When gaseous Ti(OMe)4⁻ (doublet, anion of: tetramethoxotitanium) is calculated with ωB97X-D3(BJ), the minimum Ti–O distance between central atom and ligand is 1.911 Å, the longest Ti(center)–O(ligand) distance is 1.922 Å, the minimum O-Ti-O angle is 105 ° and the largest ∠O–Ti–O is 118 °.